Calculated properties

Au2Cs3RbSb2 (space group Pm) by vdW-DF-cx (remark: doubtful: it includes the strain energy of another functional's geometry) -> ΔHf -0.50 eV atom⁻¹
Cd2Hg2SSe2Te (space group Pm) by PBEsol+D3(BJ) -> ΔHf -0.31 eV atom⁻¹
CdMgSTe3Zn2 (space group Cm) by DFT (LDA) -> ΔHf -0.58 eV atom⁻¹
Cs2AgSb (space group Cmcm) by GAM -> ΔHf -0.28 eV atom⁻¹